{"compound": "Pt5CuZn4", "space_group": "P4/mmm", "method": "DFT (r2SCAN)", "B0 [GPa]": 201}